DFT results

CsAc2CuSeS3 in Cmcm by r²SCAN -> density 5.62 g/cm³, energy above competing phases 3 meV/atom, cohesive energy 4.79 eV/atom
Th4AlSn in I422 by r²SCAN -> density 9.93 g/cm³, energy above competing phases 8 meV/atom, cohesive energy 5.48 eV/atom, states at Fermi level 0.99 per eV per atom